Computed values

Compound & Symmetry & Functional & Result \\
\hline
YAuIn & P63/mmc & DFT-r2SCAN & mean Bader basin volume (Y) 15.4 Å³; mean Bader basin volume (Au) 28.7 Å³; mean Bader basin volume (In) 24.5 Å³ \\
O′3-type Co$_{2}$Na$_{3}$SbO$_{6}$ & - & r2SCAN+U & mean Bader basin volume (Na) 7.7 Å³; mean Bader basin volume (Co) 9.4 Å³; mean Bader basin volume (Sb) 9.1 Å³; mean Bader basin volume (O) 13.7 Å³ \\
ZrScPSe & R3m & DFT-r2SCAN & mean Bader basin volume (Sc) 11.7 Å³; mean Bader basin volume (Zr) 14.1 Å³; mean Bader basin volume (P) 25.0 Å³; mean Bader basin volume (Se) 28.0 Å³ \\
calcium diazide (Ca(N$_{3}$)$_{2}$) & Fddd & DFT-r2SCAN & mean Bader basin volume (Ca) 12.4 Å³; mean Bader basin volume (N) 13.3 Å³ \\
GaCo$_{8}$ & I4/mmm & DFT-r2SCAN & mean Bader basin volume (Co) 11.0 Å³; mean Bader basin volume (Ga) 12.0 Å³ \\
ZrCu$_{2}$Se$_{2}$S & C2/m & DFT-r2SCAN & mean Bader basin volume (Cu) 13.7 Å³; mean Bader basin volume (Zr) 13.3 Å³; mean Bader basin volume (Se) 27.8 Å³; mean Bader basin volume (S) 26.8 Å³ \\
SrCaPdCu & Amm2 & DFT-r2SCAN & mean Bader basin volume (Sr) 21.4 Å³; mean Bader basin volume (Ca) 16.3 Å³; mean Bader basin volume (Pd) 35.3 Å³; mean Bader basin volume (Cu) 29.4 Å³ \\
Zn$_{4}$Pt$_{15}$Ni & P4/mmm & DFT-r2SCAN & mean Bader basin volume (Ni) 9.9 Å³; mean Bader basin volume (Pt) 16.3 Å³; mean Bader basin volume (Zn) 9.7 Å³ \\
Zn$_{2}$AsCl & I-42d & DFT-r2SCAN & mean Bader basin volume (Zn) 16.6 Å³; mean Bader basin volume (As) 30.8 Å³; mean Bader basin volume (Cl) 29.1 Å³ \\
MgPd3Sb2 & C2/m & DFT-r2SCAN & mean Bader basin volume (Mg) 6.4 Å³; mean Bader basin volume (Pd) 20.7 Å³; mean Bader basin volume (Sb) 23.3 Å³ \\
ordered Ba$_{0.25}$Sr$_{0.25}$Ca$_{0.5}$S & Imma & r2SCAN+rVV10 & mean Bader basin volume (Ba) 25.6 Å³; mean Bader basin volume (Sr) 19.1 Å³; mean Bader basin volume (Ca) 13.8 Å³; mean Bader basin volume (S) 34.5 Å³ \\
LTT Nd$_2$NiO$_4$ & - & r2SCAN+U & mean Bader basin volume (Nd) 16.4 Å³; mean Bader basin volume (Ni) 8.0 Å³; mean Bader basin volume (O) 12.8 Å³ \\
Ni7Sn2GeAs2 & I4/mmm & DFT-r2SCAN & mean Bader basin volume (Ni) 12.3 Å³; mean Bader basin volume (Sn) 20.9 Å³; mean Bader basin volume (Ge) 12.6 Å³; mean Bader basin volume (As) 20.3 Å³ \\
Ga$_{9}$Ir$_{3}$Zr$_{2}$ & Cmcm & DFT-r2SCAN & mean Bader basin volume (Zr) 15.1 Å³; mean Bader basin volume (Ir) 21.7 Å³; mean Bader basin volume (Ga) 14.0 Å³ \\
ZnTl$_{3}$Br$_{5}$ & I4/mcm & r2SCAN+rVV10 & mean Bader basin volume (Tl) 30.1 Å³; mean Bader basin volume (Zn) 13.2 Å³; mean Bader basin volume (Br) 34.6 Å³ \\
Sn$_{2}$AuSe & R-3m & r2SCAN+rVV10 & mean Bader basin volume (Au) 26.0 Å³; mean Bader basin volume (Sn) 21.1 Å³; mean Bader basin volume (Se) 27.1 Å³ \\